Calculated properties

ωB97M-V//ωB97X-D3(BJ) predicts that gaseous Fe(SiH3)(CO)2 (name: dicarbonyl(silyl)iron) (remark: not checked against measurements; a ground state's spin is unsure; spin-contaminated) has an adiabatic ionisation energy of 7.06 eV.